Computed values

With ωB97M(2)//PBE0-D3(BJ), we obtain for the gas-phase reaction [Lu(OEt)3]2 → 2 Lu(OEt)3 (remark: not checked against measurements) a ΔH_diss at 298 K of 306.9 kJ mol⁻¹.
Calculations on the gas-phase reaction [InF3]2 → 2 InF3 with ωB97M(2)//PBE0-D3(BJ) yield a ΔH_diss at 298 K of 199.4 kJ mol⁻¹.
Calculations on the gas-phase reaction [InBr]2 → 2 InBr with ωB97M-V//PBE0-D3(BJ) yield a ΔH_diss at 298 K of 83.1 kJ mol⁻¹, a Gibbs free energy change of the reaction at 298 K and 1 bar of 44 kJ mol⁻¹, a Gibbs free energy change of the reaction at 500 K and 1 bar of 14 kJ mol⁻¹ and a Gibbs free energy change of the reaction at 700 K and 1 bar of -15 kJ mol⁻¹.
With PBE0-D3(BJ), we obtain for the gas-phase reaction [InEt]2 → 2 InEt a ΔH_diss at 298 K of 43.9 kJ mol⁻¹ and a ΔS_rxn at 298 K and 1 bar of 153 J/(mol K).
With PBE0-D3(BJ), we obtain for the gas-phase reaction [Ba(OMe)2]2 → 2 Ba(OMe)2 (remark: not checked against measurements) a ΔH_diss at 298 K of 188.6 kJ mol⁻¹ and a ΔS_rxn at 298 K and 1 bar of 207 J/(mol K).
With ωB97M-V//PBE0-D3(BJ), we obtain for the gas-phase reaction [GaMe2(NH2)]2 → 2 GaMe2(NH2) (remark: not checked against measurements) a ΔH_diss at 298 K of 182.7 kJ mol⁻¹, a Gibbs free energy change of the reaction at 298 K and 1 bar of 117 kJ mol⁻¹, a Gibbs free energy change of the reaction at 500 K and 1 bar of 73 kJ mol⁻¹ and a Gibbs free energy change of the reaction at 700 K and 1 bar of 30 kJ mol⁻¹.
With PBE0-D3(BJ), we obtain for the gas-phase reaction Hf2Cl8 → 2 HfCl4 (remark: not checked against measurements) a heat of dissociation at 298 K of 33.8 kJ mol⁻¹ and a ΔS_rxn (298 K, 1 bar) of 153 J/(mol K).
Calculations on the gas-phase reaction [LaCl3]2 → 2 LaCl3 with CCSD(T)//PBE0-D3(BJ) (remark: not checked against measurements) yield a ΔH_diss at 298 K of 205.8 kJ mol⁻¹.
With ωB97M(2)//PBE0-D3(BJ), we obtain for the gas-phase reaction [HfBr4]2 → 2 HfBr4 (remark: not checked against measurements) a ΔH_diss at 298 K of 32.8 kJ mol⁻¹.
With PBE0-D3(BJ), we obtain for the gas-phase reaction Ta2F10 → 2 TaF5 (remark: not checked against measurements) a heat of dissociation at 298 K of 86.3 kJ mol⁻¹ and a ΔS_rxn (298 K, 1 bar) of 176 J/(mol K).